First-principles data

Task: estimate the r2SCAN+rVV10 result for the (013) surface of Er2ZnGe4 in Amm2.
Answer: surface energy 1.01 J/m2

Q: What does r²SCAN give for the (110) surface of Ca2GeO4 in Cmc2_1?
A: The surface energy is 0.77 J/m2.